4H-SiC (P6_3mc, hexagonal), started as P63mc by GFN1-xTB (tight binding) → energy relative to the P3m1 phase 9.04 meV/atom